Simulation summary

GaInTe₂ [P6₃mc], atomically thin sheet, 3-layer stack | LDA (remark: doubtful) | ionization potential (IP) 4.93 eV
(111) Co₃Ag surface [Pm3̄m], 4.3 Å thick layer | PBE | average distance from each atom to its closest neighbor 2.415 Å | distance between the top and bottom atomic planes of the slab 2.847 Å | closest atom–atom distance 2.332 Å